Crystal; Symmetry; System; Functional; Remark; Result
bare Si(100) in the p(2×2) buckled-dimer reconstruction; -; Si atom (bonded to H and 3 C) of intact adsorbed SiHMe3, coverage 0.85 per nm²; HSE06 ΔSCF on r2SCAN+rVV10 geometries; "its lab check passed, but had no case like this; less sure, as electrons probably drifted into a level that the hole pulls down"; "core-level Si 2p3/2 binding energy (from the vacuum level of the adsorbate-free surface, calibrated to one measured line) 106.07 eV; core-level Si 2p3/2 binding-energy shift (relative to the substrate's own line) 1.78 eV"
HfO2 + 18.8 at.% Al (cation basis), orthorhombic Pbca, antipolar, with 4.69% of O sites empty to balance the dopant charge; -; stress-free, one quasi-random Hf26Al6O61 cell; r2SCAN meta-GGA; "not checked against measurements; the polar phase is strongly distorted"; energy relative to the polar Pca21 phase -8.4 meV per formula unit
the (21-31) twin boundary in WC-type TaN; -; -; RPBE; not checked against measurements; work of separation 3.10 J/m²
T-phase (P42/nmc) ZrO2 (112) film with 8 layers of metal ions and vacuum on both sides; -; indexed on a 3.6 × 3.6 × 5.2 Å cell, with 3 × (O replaced by 2 F) on each face per 37 Å² cell; LDA on r2SCAN+rVV10 geometries; not checked against measurements; energy of the crystal that it was cut from relative to the bulk monoclinic (P21/c) phase 54.7 meV per cation
atomic H on CO-precovered Mo(110) (7.1 CO/nm²); -; 1.12 nm² cell; RPBE//rev-vdW-DF2; the same calculation in rev-vdW-DF2 missed its lab check on clean surfaces; "formation energy (against H2(g)) -0.43 eV; change in adsorption energy from the clean surface (positive if weaker) 0.15 eV"
a-Al2O3 with an OH site density of 7.2 sites/nm²; -; "reaction O-H* + MoOCl4 → O-MoOCl3* + HCl at a full inhibitor layer of aniline (bound by aniline + OH* → C6H6N* + H2O; 4.5 per nm²), 1.11 nm² cell"; r2SCAN+rVV10; "not checked against measurements; from a constrained structure, not a true saddle; one patch of a glass that a learned potential made; the adsorbed precursor is ionized, so this holds only at about one per cell; the slab has a lower form"; activation barrier (from the adsorbed state) 3.22 eV
sinoite (Si2N2O); -; As_i diffusion, path: the lowest for long-range travel along one line, charge -1; r2SCAN meta-GGA; "a rival form or path lies close; not checked against measurements"; "migration volume (positive if pressure raises the barrier) 10.5 Å³; slope of the migration barrier with tensile biaxial strain in the (001) plane -157 meV/%; slope of the migration barrier with tensile strain under uniaxial stress along [100] -24 meV/%"
Si3N4/Al0.25Ga0.75N (polar faces); -; "N atom (bonded to 3 Si at 1.61 to 1.73 Å; 3.4 Å from the defect's centre; 5.6 Å into the amorphous Si3N4 from the interface at the N face (000-1) of Al0.25Ga0.75N) at an N vacancy (charge 0; spin moment 1 μB; 3.4 Å into the amorphous Si3N4 from the interface at the metal face (0001) of Al0.25Ga0.75N) in a stack"; r2SCAN ΔSCF on HSE06 geometries; "atoms' shifts narrowly missed their lab check; one small model of the interface; the mean of any spin-split line; includes this model's interface dipole"; core-level N 1s binding-energy shift (relative to the mean line inside the Al0.25Ga0.75N without the defect) -0.11 eV
TiI4 on Ru(0001)-(1×1)-H with H in fcc hollow sites; -; coverage 0.99 per nm², intact; rev-vdW-DF2; not checked against measurements; adsorption energy (negative if bound) -0.60 eV
the reaction cyclo[CH(SiI)CHCHCHCH]* → cyclo[CH(Si)CHCHCHCH]* + I* on Si-terminated hexagonal MoSi2(10-11); -; -; harmonic transition-state theory on r2SCAN+rVV10//rev-vdW-DF2; the same calculation in rev-vdW-DF2 missed its lab check on barriers; "log10 of the forward rate constant in s⁻¹ (200 °C) 5.9; log10 of the forward rate constant in s⁻¹ (300 °C) 7.0; log10 of the forward rate constant in s⁻¹ (400 °C) 7.8"
reaction of [Ta(C2O4)(OH)3(H2O)] with C2H2O4 in water to give [TaO(C2HO4)(C2O4)(H2O)2] and H2O; -; ligand, in any protonation state: oxalate; ωB97M-V/SMD//B3LYP-D4 with no outer waters; not checked against measurements, and ωB97M-V/SMD's mean absolute error on binding constants is 8.1 log units; "log10 of the equilibrium constant at 25 °C -3.0; standard Gibbs energy of reaction at 25 °C 17.1 kJ/mol"
hydroxylated α-cristobalite SiO2(101) (single silanols, 4.9 OH/nm²); -; "surface O atom (bonded to Si, and to Si of the adsorbate; 0.4 Å below the adsorbate-free surface's top heavy atom) beside the adsorbed product of the step O-Si(OEt)3* + H2O → O-Si(OH)(OEt)2* + EtOH (earlier: Si(OEt)4 binds at O-H and loses OEt as EtOH), coverage 0.61 per nm²"; r2SCAN+rVV10; the product may have lower forms; "bond length O-Si 1.61 Å; bond length O-Si (to the adsorbate) 1.62 Å"
the gas-phase dissociative ionization e⁻ + NbO(OH)3 → Nb(OH)3⁺ + O + 2 e⁻; -; -; B2GP-PLYP-D3(BJ)//ωB97X-D3(BJ); not checked against measurements; thermochemical threshold energy at 0 K 14.25 eV
Sn-doped polar orthorhombic (Pca2_1) HfO2 with Sn on 6.25% of the cation sites and uncompensated vacancies on 1.56% of the O sites; -; stress-free, one quasi-random Hf30Sn2O63 cell, uniform polarization reversal with oxygen crossing the cation planes, through Pbcm; r2SCAN+rVV10; not checked against measurements; "switching barrier 155.4 meV per formula unit; energy of the reversed state relative to the start, with the dopants left in place 0.1 meV per formula unit; spontaneous polarization (half the charge switched along c) 68.2 μC/cm²"
gas-phase reaction CH2CNH → CH2CN + H; -; -; PBE0-D3(BJ); -; "reaction enthalpy at 298 K 294.2 kJ/mol; reaction entropy at 298 K and 1 bar 113 J/(mol K)"
amorphous InGaZnO4 with 6.9 OH per nm²; -; "reaction O-TaCl4* + H2O → O-TaCl3(OH)* + HCl (co-reactant's ligand exchange; following O-H* + TaCl5 → O-TaCl4* + HCl; the grafted Ta is bonded to one O and one OH of the surface), 1.16 nm² cell"; r2SCAN+rVV10; "not checked against measurements; one patch of a glass that a learned potential made"; "reaction energy (from the separated reactants to the separated products) 0.11 eV; reaction energy (from the separated reactants to the adsorbed products, before desorption) -0.32 eV; desorption energy of the gaseous product 0.44 eV"
L12 TaRh3; Pm-3m; -; r2SCAN with spin–orbit coupling; not checked against measurements; "electron-phonon coupling constant λ 0.238; transport electron-phonon coupling constant λ_tr 0.240; logarithmic average phonon energy ω_log 20.8 meV"
a-Si3N4 with 4.3 NH2/nm² and 4.3 NH/nm²; -; "reaction [C4H10O3Si]H* + Hf(NMe2)4 → [C4H10O3Si]Hf(NMe2)3* + HNMe2 (Hf(NMe2)4 = tetrakis(dimethylamido)hafnium) at a full inhibitor layer of butyltrihydroxysilane (bound by Si(nBu)(OH)3 + NH2* → SiC4H11O3* + NH3; 3.4 per nm²), less one molecule per cell,, 1.16 nm² cell"; optB88-vdW//r2SCAN+rVV10; "not checked against measurements; an unconfirmed saddle; its edge-sharing tetrahedra may be unusually reactive; one patch of a glass that a learned potential made; the reference layer relaxed to a lower form; the slab has a lower form"; "transition-state energy (relative to the separated reactants) -1.49 eV; activation barrier (from the adsorbed state) 0.18 eV"
pre-reactive complex for HfCl4 + SiH3NHSiH3 → Hf(N(SiH3)2)Cl3 + HCl (gas phase); -; "singlet; second reactant: a molecular model of an imide bridge; surface modeled: silicon nitride"; ωB97X-D3(BJ); -; "entropy at 298 K and 1 bar relative to the separated reactants -181.1 J/(mol K); total Hirshfeld charge on the first reactant's atoms -0.14 e"
clean tungsten (110) surface; -; "reaction AlMe3 → AlMe2* + Me* (AlMe3 = trimethylaluminium) at a full inhibitor layer of bis(dimethylamino)dimethylsilane (bound by SiMe2(NMe2)2 → SiC4H12N* + C2H6N*; 1.3 per nm²), less one molecule per cell,, 1.48 nm² cell, gas at 10 Pa"; transition-state theory on rev-vdW-DF2//r2SCAN+rVV10; "not checked against measurements; from a constrained structure, not a true saddle; with estimated vibrations"; log10 of the rate constant of the reaction from the adsorbed state in s⁻¹ (250 °C) 10.6
polar orthorhombic (Pca21) ZrO2 with Ba on 3.12% of the cation sites and compensating vacancies on 1.56% of the O sites; -; (111) film at +2% biaxial strain, one quasi-random Zr31BaO63 cell, uniform polarization reversal with oxygen crossing the cation planes, through Pbcm; HSE06 on r2SCAN+rVV10 geometries; -; computed band gap (at the transition state) 4.93 eV
isolated neutral La–Au atom pair; -; lowest electronic state found, relative to the separate atoms; scalar-relativistic Hartree-Fock; not checked against measurements; "interaction energy (0.9 Å apart) 567.4 eV; interaction energy (1 Å apart) 354.0 eV; interaction energy (1.1 Å apart) 222.4 eV; interaction energy (1.2 Å apart) 141.5 eV; interaction energy (1.3 Å apart) 91.18 eV; interaction energy (1.4 Å apart) 59.38 eV"
ionization of [Ta(C6H4O2)(OH)3(H2O)] in water to its conjugate base [TaO(C6H4O2)(OH)2(H2O)]⁻ and H⁺; -; ligand, in any protonation state: catecholate; ωB97M-V/SMD//B3LYP-D4 with 12 explicit outer waters; "this method missed its lab check; the method's mean absolute error on like measurements is 1.6 log units"; "pKa at 25 °C 4.5; standard Gibbs energy of reaction at 25 °C 25.5 kJ/mol"
c-BAs; -; boron-site vacancy, net spin 3 μB at charge 0 and 2 μB at charge -1; r2SCAN meta-GGA; "the spin is unsure; such barriers missed their lab check, and real ones can be far lower"; "Marcus capture barrier (electron capture at charge 0) 2.07 eV; Marcus capture barrier (hole capture at charge -1) 0.32 eV"
acid hydrolysis of the Si–N bond in the silicon nitride cluster model Si(NH2)F2-N(SiH3)2 by H3O⁺ in aqueous solution; -; 3 further explicit waters, etchant at 1 mol/L, associative path; ωB97M-V/C-PCM//B3LYP-D4; "this method missed its lab check; ωB97M-V's Si-N barriers are far below those from measured etch rates"; "Gibbs energy barrier at 25 °C (largest rise from the reactants or any minimum reached first) 31.3 kJ/mol; log10 of the Eyring rate per bond in s⁻¹ (25 °C, 1 mol/L of etchant) 7.3"
a-TiO2 with an OH site density of 4.1 sites/nm²; -; "reaction C5H13O3Si* + H2O → C5H14O3Si + OH* at a full inhibitor layer of trimethoxy(propyl)silane (bound by Si(nPr)(OMe)3 + H* → SiC5H13O2* + CH4O; 2.0 per nm²), 1.46 nm² cell"; rev-vdW-DF2//r2SCAN+rVV10; "r2SCAN+rVV10 missed its lab check on layers' densities and losses; one patch of a glass that a learned potential made; the reference surface relaxed to a lower form"; "activation barrier (from the adsorbed state) 1.22 eV; transition-state energy (relative to the separated reactants) 0.47 eV; reaction energy (from the separated reactants to the adsorbed products) 0.23 eV; reaction energy (from the separated reactants to the separated products) 1.24 eV; desorption energy of the gaseous product 1.01 eV"
second intermediate in the aqueous cleavage of the Si-N bond of Si(NH2)F2-NHSiH3 (a cluster model of silicon nitride) by acid hydrolysis with H3O⁺; -; "3 further explicit waters, etchant at 1 mol/L, associative path; at this point: adduct"; ωB97M-V/SMD//B3LYP-D4; -; "Si-N Wiberg bond order (bond to the leaving group) 0.74; intrinsic atomic orbital charge on the central Si 1.92 e; intrinsic atomic orbital charge on the leaving N -1.18 e; Si-O Wiberg bond order (new bond) 0.69"
adlayer of acac on Al-terminated θ-CuAl2(001); -; 1.46 nm² cell, acac: acetylacetonate; rev-vdW-DF2; -; "work function (0.7 per nm²) 3.65 eV; mean Bader charge per adsorbate (0.7 per nm²) -2.48 e"
V_O–2F complex near the interface of a-HfO2 on a-In2O3; -; 6.5 Å into the amorphous In2O3 from interface 1; r2SCAN meta-GGA; "one site in one model; not checked against measurements"; "binding energy (positive if bound) relative to 2 free F atoms (charge +1 before and after) 8.79 eV; binding energy (positive if bound) relative to 2 free F atoms (charge 0 before and after) 10.09 eV"
cubic MgO; Fm-3m, cubic; primary O recoil, bonded to 6 Mg, 184-atom cell at 0 K, kicked about 3° off [111], 53° from pointing at a bonded neighbour, on a line that passes 0.2 Å from the Mg atom 3.6 Å ahead, one trajectory after a recoil of 67.5 eV; r2SCAN molecular dynamics; -; "kinetic energy of the struck atom (at 2.76 fs) 63.77 eV; kinetic energy of the struck atom (at 3.96 fs) 60.53 eV; kinetic energy of the struck atom (at 5.61 fs) 55.62 eV; kinetic energy of the struck atom (at 8.2 fs) 47.84 eV; kinetic energy of the struck atom (at 12.21 fs) 4.79 eV; kinetic energy of the struck atom (at 18.66 fs) 7.10 eV"
a-InZnO (In:Zn = 1:2); -; Zn atom (bonded to 4 O at 1.93 to 1.95 Å), defect-free, quenched sample 1; LAK on r2SCAN geometries; "such values missed their lab check; a learned potential made the glass; the sign means little, as η is near 1"; quadrupole coupling C_Q of ⁶⁷Zn 17.7 MHz
orthorhombic TiSi2; Cmcm, orthorhombic; off-center H on the Si site, the 4c Si site whose nearest neighbor is Si at 2.51 Å; LAK + defect scattering theory; not checked against measurements; residual resistivity in the dilute limit (averaged over directions) 33.7 μΩ cm per at.%